Relaxed structures from a DFT study of the In vacancy at the In core of the Lomer edge dislocation in InP (F-43m)

They can include metastable forms and reference structures, such as a clean host or a free molecule. Learned potentials proposed many of the starting structures, and made any amorphous part.

The defect in the dipole's cell (In279P280, charge -1), relaxed in r2SCAN:
559
Lattice="20.6708 -20.9767 -2.0937 20.6722 20.9767 2.0832 0 0 16.707" pbc="T T T"
P 15.177 -11.021 -0.073
In 9.005 -6.827 -0.089
In 13.039 -6.826 -0.09
P 11.022 -5.278 -0.074
In 20.701 -18.762 0
P 22.864 -17.267 0.003
P 18.734 -17.196 -0.005
In 21.251 -12.767 0
In 25.394 -12.818 0.013
In 17.158 -12.596 -0.035
In 13.126 -12.444 -0.031
P 27.548 -11.365 0.01
P 23.342 -11.268 0.004
P 19.262 -11.195 -0.008
P 11.022 -11.081 -0.035
In 17.185 -6.832 0.006
In 21.193 -6.74 0
In 25.357 -6.738 0.003
In 29.589 -6.667 0.005
In 33.799 -6.666 0.005
P 6.938 -5.428 0.026
P 15.107 -5.429 0.022
P 19.112 -5.222 0
P 23.227 -5.226 0
P 27.414 -5.183 0.001
P 35.973 -5.183 -0.002
P 31.693 -5.081 0.001
In 5.73 -0.857 0.022
In 16.313 -0.857 0.019
In 1.573 -0.769 0.01
In 20.471 -0.769 0.004
In 24.683 -0.739 -0.001
In 28.951 -0.658 -0.008
In 34.437 -0.658 -0.008
In 38.704 -0.738 -0.006
In 9.665 -1.211 0.145
In 12.38 -1.211 0.143
In 15.174 -9.646 2.036
P 8.968 -8.247 2.004
P 13.076 -8.247 2.002
P 27.538 9.956 2.013
P 20.228 -20.202 2.091
In 23.122 -15.791 2.093
In 18.994 -15.718 2.075
P 25.287 -14.335 2.102
P 21.113 -14.244 2.087
P 17.098 -14.052 2.051
In 19.29 -9.757 2.086
In 23.366 -9.765 2.093
In 27.549 -9.812 2.097
In 11.022 -9.682 2.054
P 17.261 -8.255 2.087
P 25.451 -8.263 2.092
P 21.308 -8.224 2.088
P 29.618 -8.227 2.094
In 7.051 -4.014 2.119
In 14.994 -4.016 2.114
In 18.908 -3.767 2.095
In 23.02 -3.741 2.091
In 27.269 -3.666 2.089
In 36.118 -3.665 2.086
In 31.694 -3.522 2.087
P 5.247 -2.281 2.108
P 16.797 -2.28 2.104
P 20.883 -2.218 2.094
P 25.045 -2.209 2.089
P 38.342 -2.208 2.083
P 29.361 -2.116 2.083
P 34.025 -2.116 2.083
In 8.515 1.994 2.128
In 13.529 1.994 2.126
In 4.214 2.173 2.104
In 17.83 2.172 2.099
In 22.016 2.215 2.09
In 26.092 2.252 2.081
In 37.297 2.251 2.077
In 29.917 2.745 2.074
In 33.471 2.744 2.068
P 11.023 3.191 2.119
P 6.467 3.591 2.112
P 15.578 3.591 2.11
P 19.852 3.709 2.095
P 23.982 3.781 2.083
P 27.811 4.066 2.073
P 35.577 4.065 2.067
P 31.694 4.461 2.067
In 8.943 7.998 2.113
In 13.103 7.998 2.113
In 17.322 8.158 2.106
In 21.466 8.21 2.09
In 25.558 8.381 2.055
In 29.59 8.533 2.054
P 11.023 9.589 2.107
P 15.168 9.611 2.104
P 19.374 9.708 2.095
P 23.454 9.782 2.083
In 25.532 14.146 2.094
In 17.359 14.239 2.096
In 21.523 14.236 2.09
P 19.489 15.75 2.091
P 23.604 15.754 2.088
In 11.022 -4.041 2.167
P 9.042 -2.549 2.213
P 13.003 -2.55 2.21
In 17.189 -12.632 4.148
In 13.131 -12.449 4.146
P 11.022 -11.092 4.133
P 15.213 -11.07 4.122
In 8.951 -6.908 4.143
In 13.093 -6.908 4.141
In 31.694 5.822 4.148
P 25.618 6.925 4.14
P 29.591 7.141 4.141
P 33.797 7.141 4.14
In 27.542 11.331 4.122
In 20.695 -18.752 4.178
P 22.861 -17.261 4.185
P 18.73 -17.181 4.169
In 21.265 -12.774 4.178
In 25.402 -12.822 4.19
P 27.553 -11.367 4.187
P 23.353 -11.271 4.183
P 19.278 -11.205 4.172
In 17.2 -6.838 4.179
In 21.211 -6.747 4.179
In 25.367 -6.741 4.181
In 29.592 -6.668 4.181
In 33.795 -6.667 4.182
P 11.022 -5.527 4.193
P 6.926 -5.441 4.193
P 15.119 -5.442 4.189
P 19.132 -5.233 4.18
P 23.241 -5.229 4.179
P 27.421 -5.183 4.179
P 35.966 -5.183 4.176
P 31.693 -5.081 4.177
In 1.561 -0.762 4.189
In 5.718 -0.848 4.199
In 16.325 -0.848 4.196
In 20.483 -0.762 4.183
In 24.691 -0.736 4.177
In 28.955 -0.656 4.171
In 34.433 -0.657 4.171
In 38.696 -0.736 4.172
P 7.926 0.621 4.229
P 14.117 0.621 4.226
P 3.752 0.735 4.196
P 18.292 0.735 4.191
P 22.488 0.774 4.181
P 26.691 0.839 4.171
P 36.697 0.839 4.168
P 30.576 1.37 4.164
P 32.81 1.368 4.159
In 11.023 4.786 4.214
In 6.664 5.076 4.213
In 15.382 5.076 4.211
In 19.595 5.186 4.185
In 23.723 5.258 4.163
In 27.7 5.505 4.155
In 35.688 5.505 4.15
P 8.923 6.423 4.203
P 13.123 6.423 4.202
P 17.429 6.641 4.195
P 21.603 6.732 4.176
In 11.023 11.156 4.194
In 15.167 11.165 4.192
In 19.351 11.212 4.184
In 23.427 11.221 4.176
P 13.099 12.75 4.189
P 17.266 12.713 4.184
P 25.456 12.723 4.175
P 21.408 12.753 4.178
In 19.696 17.236 4.182
In 23.808 17.21 4.183
P 21.832 18.759 4.183
In 9.651 -1.203 4.302
In 12.394 -1.204 4.298
P 17.104 -14.056 6.249
In 11.022 -9.706 6.231
In 15.22 -9.702 6.236
P 8.924 -8.337 6.211
P 13.12 -8.337 6.21
In 29.917 2.754 6.249
In 33.47 2.753 6.243
P 27.81 4.074 6.246
P 35.578 4.072 6.24
P 31.694 4.472 6.239
In 25.527 8.346 6.237
In 29.585 8.528 6.231
P 27.503 9.907 6.209
P 20.233 -20.202 6.267
In 23.123 -15.788 6.275
In 18.998 -15.721 6.261
P 25.287 -14.331 6.285
P 21.115 -14.242 6.271
In 19.302 -9.762 6.263
In 23.372 -9.766 6.271
In 27.552 -9.811 6.274
P 17.274 -8.263 6.262
P 25.456 -8.263 6.27
P 21.317 -8.227 6.267
P 29.619 -8.225 6.271
In 11.022 -4.128 6.304
In 7.053 -4.029 6.285
In 14.992 -4.03 6.281
In 18.908 -3.767 6.268
In 23.022 -3.741 6.268
In 27.271 -3.665 6.266
In 36.116 -3.665 6.264
In 31.694 -3.522 6.265
P 5.251 -2.289 6.279
P 16.792 -2.289 6.275
P 20.885 -2.219 6.27
P 25.046 -2.208 6.266
P 38.34 -2.207 6.261
P 29.362 -2.115 6.261
P 34.024 -2.115 6.261
In 8.518 1.973 6.339
In 13.526 1.973 6.336
In 4.211 2.178 6.288
In 17.834 2.178 6.283
In 22.021 2.225 6.268
In 26.092 2.257 6.257
In 37.297 2.257 6.254
P 11.023 3.183 6.309
P 6.473 3.582 6.313
P 15.572 3.581 6.311
P 19.855 3.715 6.277
P 23.987 3.795 6.257
In 8.946 7.995 6.29
In 13.1 7.995 6.289
In 17.315 8.154 6.284
In 21.452 8.203 6.268
P 11.023 9.588 6.284
P 15.163 9.61 6.282
P 19.363 9.705 6.273
P 23.438 9.772 6.262
In 25.517 14.139 6.267
In 17.349 14.236 6.273
In 21.505 14.23 6.269
P 19.475 15.748 6.27
P 23.584 15.744 6.269
P 9.065 -2.595 6.362
P 12.98 -2.596 6.359
In 17.188 -12.63 8.348
In 13.137 -12.462 8.329
P 11.022 -11.122 8.307
P 15.211 -11.071 8.348
In 8.952 -6.956 8.308
In 13.092 -6.956 8.306
In 17.19 -6.839 8.347
In 28.953 -0.653 8.348
In 34.434 -0.654 8.348
In 38.7 -0.734 8.349
P 26.688 0.842 8.347
P 36.7 0.842 8.345
P 30.576 1.374 8.338
P 32.81 1.373 8.333
In 23.719 5.256 8.35
In 27.696 5.503 8.335
In 35.692 5.502 8.329
In 31.694 5.823 8.328
P 25.612 6.921 8.339
P 29.588 7.136 8.319
P 33.801 7.136 8.318
In 27.496 11.275 8.322
P 25.443 12.714 8.35
In 20.701 -18.756 8.356
P 22.868 -17.266 8.363
P 18.735 -17.188 8.351
In 21.26 -12.767 8.36
In 25.396 -12.811 8.367
P 27.551 -11.361 8.365
P 23.346 -11.263 8.364
P 19.272 -11.198 8.358
In 21.204 -6.746 8.355
In 25.363 -6.74 8.358
In 29.591 -6.666 8.358
In 33.796 -6.666 8.359
P 11.022 -5.576 8.37
P 6.941 -5.456 8.363
P 15.104 -5.457 8.359
P 19.124 -5.234 8.354
P 23.236 -5.229 8.356
P 27.418 -5.183 8.356
P 35.968 -5.183 8.353
P 31.693 -5.08 8.355
In 5.726 -0.857 8.365
In 16.317 -0.856 8.361
In 1.565 -0.764 8.364
In 20.479 -0.765 8.358
In 24.688 -0.735 8.354
P 7.973 0.536 8.428
P 14.07 0.536 8.426
P 3.761 0.728 8.374
P 18.283 0.728 8.369
P 22.483 0.774 8.356
In 11.023 4.788 8.391
In 6.663 5.083 8.396
In 15.382 5.083 8.394
In 19.593 5.189 8.367
P 8.924 6.426 8.383
P 13.122 6.426 8.383
P 17.429 6.645 8.378
P 21.602 6.734 8.361
In 11.023 11.158 8.369
In 15.164 11.165 8.368
In 19.344 11.211 8.361
In 23.415 11.216 8.353
P 17.261 12.713 8.362
P 13.097 12.751 8.365
P 21.399 12.75 8.357
In 19.693 17.236 8.358
In 23.808 17.21 8.356
P 21.831 18.758 8.359
In 9.661 -1.344 8.512
In 12.384 -1.345 8.508
P 20.239 -20.206 10.444
In 23.123 -15.787 10.449
In 19 -15.726 10.442
P 21.114 -14.244 10.447
P 17.104 -14.065 10.437
In 11.023 -9.72 10.383
In 15.179 -9.662 10.444
In 19.277 -9.748 10.446
P 8.969 -8.292 10.433
P 13.075 -8.291 10.432
P 25.444 -8.259 10.449
P 17.244 -8.245 10.446
P 21.295 -8.217 10.45
P 29.615 -8.223 10.449
In 18.886 -3.77 10.441
In 23.007 -3.741 10.444
In 27.263 -3.665 10.443
In 36.123 -3.664 10.441
In 31.694 -3.521 10.443
P 20.865 -2.224 10.447
P 25.035 -2.21 10.443
P 38.351 -2.21 10.438
P 29.357 -2.115 10.436
P 34.028 -2.116 10.437
In 22.015 2.22 10.446
In 26.091 2.257 10.436
In 37.299 2.257 10.433
In 29.917 2.752 10.426
In 33.471 2.751 10.421
P 23.981 3.788 10.439
P 27.81 4.073 10.427
P 35.578 4.072 10.421
P 31.694 4.47 10.417
In 21.457 8.21 10.45
In 25.528 8.347 10.438
In 29.579 8.515 10.414
P 23.444 9.78 10.448
P 27.506 9.906 10.435
In 25.527 14.139 10.435
In 17.353 14.237 10.45
In 21.511 14.231 10.445
P 19.479 15.748 10.447
P 23.592 15.743 10.443
P 25.284 -14.325 10.454
In 23.356 -9.756 10.452
In 27.545 -9.806 10.452
In 7.041 -4.053 10.465
In 15.004 -4.055 10.46
P 5.274 -2.29 10.454
P 16.77 -2.289 10.451
In 8.528 1.96 10.501
In 13.516 1.959 10.499
In 4.219 2.173 10.462
In 17.826 2.173 10.457
P 11.023 3.181 10.483
P 6.484 3.571 10.485
P 15.561 3.57 10.482
P 19.848 3.71 10.454
In 8.945 8.003 10.465
In 13.1 8.003 10.465
In 17.321 8.165 10.46
P 11.023 9.594 10.461
P 15.166 9.615 10.46
P 19.37 9.713 10.454
In 11.022 -4.461 10.644
P 9.15 -2.778 10.609
P 12.895 -2.78 10.605
In 9.403 -6.688 12.373
In 12.639 -6.688 12.372
In 20.702 -18.758 12.532
P 22.866 -17.264 12.536
P 18.735 -17.193 12.529
In 21.256 -12.768 12.534
In 25.394 -12.812 12.542
In 17.181 -12.627 12.527
In 13.116 -12.452 12.512
P 27.549 -11.361 12.541
P 23.343 -11.265 12.537
P 19.267 -11.2 12.53
P 11.022 -11.081 12.508
P 15.199 -11.072 12.523
In 17.056 -6.831 12.532
In 21.134 -6.732 12.535
In 25.334 -6.735 12.536
In 29.583 -6.665 12.536
In 33.805 -6.664 12.537
P 7.144 -5.487 12.536
P 14.9 -5.488 12.531
P 19.018 -5.236 12.534
P 23.188 -5.231 12.534
P 27.4 -5.185 12.533
P 35.987 -5.185 12.53
P 31.693 -5.082 12.531
In 5.731 -0.855 12.542
In 16.312 -0.855 12.539
In 1.574 -0.766 12.54
In 20.47 -0.766 12.534
In 24.682 -0.736 12.53
In 28.95 -0.655 12.524
In 34.437 -0.656 12.524
In 38.705 -0.735 12.525
P 18.277 0.726 12.546
P 22.476 0.77 12.534
P 26.684 0.838 12.524
P 36.704 0.838 12.521
P 30.576 1.37 12.514
P 32.81 1.369 12.509
In 19.593 5.19 12.541
In 23.717 5.251 12.53
In 27.7 5.502 12.518
In 35.688 5.501 12.513
In 31.694 5.816 12.508
P 17.433 6.65 12.547
P 21.603 6.732 12.536
P 25.611 6.912 12.527
P 29.592 7.134 12.509
P 33.797 7.134 12.507
In 11.023 11.162 12.548
In 15.171 11.171 12.547
In 19.36 11.221 12.542
In 23.44 11.23 12.537
In 27.537 11.315 12.531
P 17.273 12.717 12.541
P 25.472 12.732 12.533
P 13.101 12.753 12.543
P 21.421 12.76 12.54
In 19.708 17.236 12.535
In 23.829 17.206 12.53
P 21.85 18.753 12.536
In 9.667 -1.328 12.646
In 12.378 -1.331 12.643
P 7.976 0.531 12.596
P 14.067 0.53 12.594
P 3.767 0.726 12.551
In 11.023 4.799 12.558
In 6.661 5.094 12.556
In 15.384 5.094 12.554
P 8.923 6.432 12.555
P 13.123 6.432 12.554
In 15.111 -9.578 14.547
P 9.036 -8.147 14.473
P 13.007 -8.147 14.472
P 20.238 -20.209 14.617
In 23.122 -15.787 14.625
In 18.999 -15.726 14.618
P 25.282 -14.327 14.629
P 21.112 -14.244 14.621
P 17.101 -14.068 14.609
In 23.35 -9.758 14.624
In 27.543 -9.808 14.628
In 11.022 -9.67 14.598
In 19.264 -9.748 14.612
P 25.439 -8.261 14.623
P 17.231 -8.24 14.617
P 21.286 -8.219 14.618
P 29.614 -8.226 14.625
In 7.179 -4.071 14.622
In 14.865 -4.072 14.617
In 18.815 -3.764 14.62
In 22.978 -3.739 14.62
In 27.252 -3.665 14.619
In 36.134 -3.664 14.616
In 31.694 -3.522 14.617
P 5.389 -2.311 14.629
P 16.654 -2.311 14.625
P 20.816 -2.233 14.62
P 25.016 -2.214 14.617
P 38.371 -2.214 14.612
P 29.351 -2.118 14.611
P 34.034 -2.119 14.612
In 13.52 2 14.648
In 4.218 2.178 14.636
In 17.827 2.178 14.631
In 22.014 2.218 14.622
In 26.09 2.253 14.613
In 37.299 2.252 14.609
In 29.917 2.746 14.604
In 33.47 2.745 14.598
P 11.023 3.198 14.649
P 6.473 3.591 14.641
P 15.572 3.591 14.639
P 19.85 3.712 14.628
P 23.981 3.784 14.617
P 27.811 4.066 14.604
P 35.577 4.065 14.599
P 31.694 4.464 14.596
In 8.944 8.004 14.641
In 13.101 8.004 14.641
In 17.322 8.165 14.635
In 21.46 8.209 14.624
In 25.535 8.35 14.616
In 29.6 8.525 14.596
P 11.023 9.594 14.637
P 15.168 9.615 14.635
P 19.374 9.711 14.628
P 23.449 9.778 14.62
P 27.517 9.904 14.609
In 25.66 14.146 14.62
In 17.382 14.242 14.628
In 21.581 14.245 14.625
P 19.527 15.746 14.625
P 23.698 15.741 14.622
P 11.022 -4.172 14.703
In 8.523 1.999 14.65
P 9.324 -2.766 14.804
P 12.722 -2.767 14.803
In 27.604 11.398 16.633
P 7.94 0.598 16.73
P 14.104 0.598 16.728
P 3.765 0.725 16.717
P 18.279 0.725 16.712
P 22.477 0.766 16.707
P 26.685 0.835 16.699
P 36.702 0.835 16.697
P 30.576 1.367 16.692
P 32.81 1.366 16.687
In 11.023 4.798 16.74
In 6.66 5.092 16.732
In 15.385 5.091 16.73
In 19.595 5.189 16.717
In 23.718 5.25 16.706
In 27.702 5.499 16.692
In 35.686 5.498 16.686
In 31.694 5.811 16.686
P 8.922 6.431 16.73
P 13.124 6.431 16.729
P 17.434 6.649 16.722
P 21.605 6.732 16.71
P 25.614 6.909 16.698
P 29.594 7.131 16.682
P 33.794 7.131 16.681
In 11.023 11.16 16.725
In 15.174 11.168 16.723
In 19.366 11.218 16.714
In 23.453 11.23 16.702
P 17.277 12.715 16.715
P 25.485 12.737 16.705
P 13.102 12.751 16.72
P 21.43 12.757 16.708
In 19.737 17.238 16.711
In 23.9 17.213 16.709
P 21.9 18.744 16.709
